DFT results

Formula & Space group & Functional & Remark & Formation energy [eV per atom] \\
\hline
Mg2ScTa & Pmm2 & r2SCAN & doubtful: it includes the strain energy of another functional's geometry & 0.28 \\